{"formula": "reaction N(CH3)2* + N2H4* → HN(CH3)2* + NH2NH* on N-terminated ε-TaN(10-11)", "xc": "RPBE//rev-vdW-DF2", "activation barrier from the separately adsorbed reactants [eV]": 0.40}
{"formula": "aqueous binding of C2O4²⁻ to [Cu(H2O)6]²⁺ yielding [Cu(C2O4)(H2O)4] + 2 H2O", "case": "ligand, in any protonation state: oxalate", "xc": "ωB97M-V/SMD//B3LYP-D4 with 12 explicit outer waters", "remark": "this method missed its lab check; the method's mean absolute error on like measurements is 1.8 log units", "log10 of the binding constant at 25 °C": 10.4, "standard Gibbs energy of reaction at 25 °C [kJ/mol]": -59.1}
{"formula": "clean (110) surface of tungsten in comparison with amorphous SiO2 bearing 4.1 OH per square nanometer", "case": "initial uptake of HfI4 with no inhibitor, precursor pressure of 10 Pa", "xc": "transition-state theory on optB88-vdW//r²SCAN+rVV10 (no better than guessing on published processes)", "remark": "r2SCAN+rVV10 missed its lab check on sticking probabilities; first steps on ideal surfaces, not a film's selectivity; one patch of a glass that a learned potential made; the reference surface relaxed to a lower form; the slab has a lower form; this approach missed its lab check on selectivity; uptake on W(110) may be too high", "log10 of the uptake rate on W(110) over that on SiO2 (150 °C)": 0.0, "log10 of the uptake rate on W(110) over that on SiO2 (250 °C)": 0.0, "log10 of the uptake rate on W(110) over that on SiO2 (350 °C)": 0.0}
{"formula": "zinc-blende AlAs", "sg": "F-43m", "case": "Fe on Al's site", "xc": "HSE", "remark": "this method missed its lab check on levels", "emission width at 300 K (electron capture at charge 0) [eV]": 0.21}
{"formula": "(2×1)-reconstructed Si(100) surface with each dimer atom capped by a single Br", "case": "etch step (*Si)2(*SiBr)SiBr + H2O(g) → (*Si)2SiBr(OH) + *SiHBr (H2O breaking the Si-Si dimer bond), periodic slab with a lateral area of 1.18 nm²", "xc": "r²SCAN+rVV10", "Si-O distance at the transition state (a bond that the reaction forms) [Å]": 1.76, "Si-H distance at the transition state (a bond that the reaction forms) [Å]": 1.78, "O-H distance at the transition state (a bond that the reaction breaks) [Å]": 1.17, "Si-Si distance at the transition state (a bond that the reaction breaks) [Å]": 3.17, "lower bound on the transition state's imaginary frequency [cm-1]": 1020}
{"formula": "the gas-phase addition RuO4 + SiH4 → RuO2(SiH3O)(OH)", "xc": "PW6B95-D3(BJ)//ωB97X-D3(BJ)", "remark": "not checked against measurements", "activation enthalpy at 298 K (from separated reactants, singlet path) [kJ/mol]": 23.7}
{"formula": "bare Ru(0001)", "case": "reaction MoCl5 → MoCl4* + Cl* at a full inhibitor layer of aniline (bound by aniline → C6H6N* + ½ H2; 1.9 per nm²), 1.57 nm² cell, gas at 10 Pa", "xc": "transition-state theory on optB88-vdW//r²SCAN+rVV10", "remark": "not checked against measurements; an unconfirmed saddle; other bonds change too; the inhibitors move aside, over an unknown barrier; with estimated vibrations", "log10 of the reverse rate constant in s⁻¹ (400 °C)": 7.6}
{"formula": "tetragonal dizirconium silicide", "sg": "I4/mcm, no. 140", "case": "interstitial Si (Si_i)", "xc": "GGA-PBEsol", "remark": "not checked against measurements", "effective formation energy (stoichiometric crystal at 300 °C) [eV]": 3.89}
{"formula": "gas-phase reaction Hf(CH3)2Cp2 + SiF(OSiH3)3 → Hf(CH3)Cp2F + Si(CH3)(OSiH3)3", "case": "second reactant: a molecular model of a fluoride; surface modeled: silica", "xc": "ωB97M-V//ωB97X-D3(BJ)", "Eckart tunneling factor at the highest transition state (100 °C)": 1, "Eckart tunneling factor at the highest transition state (200 °C)": 1, "Eckart tunneling factor at the highest transition state (300 °C)": 1, "Eckart tunneling factor at the highest transition state (400 °C)": 1}
{"formula": "reaction BCl* + H* → HCl* + B* on W(110)", "xc": "RPBE//rev-vdW-DF2", "remark": "the path may rise further; only an estimate, as no saddle converged; the top lies below the separated reactants or products", "activation barrier from the separately adsorbed reactants [eV]": 0.36}
{"formula": "NaCl-type tin arsenide", "xc": "r²SCAN + Boltzmann transport", "remark": "this method missed its lab check; the phonons aren't converged", "phonon-limited resistivity at 295 K [μΩ cm]": 9.48, "phonon-limited resistivity at 373 K [μΩ cm]": 12.1, "phonon-limited resistivity at 673 K [μΩ cm]": 22.0}
{"formula": "layered hexagonal (held flat) Al0.75Sc0.25N with Ga on 33.3% of the cation sites", "case": "stress-free, one quasi-random Al20Ga16Sc12N48 cell", "xc": "r²SCAN", "remark": "not checked against measurements", "energy relative to the wurtzite phase [meV per formula unit]": 214.0}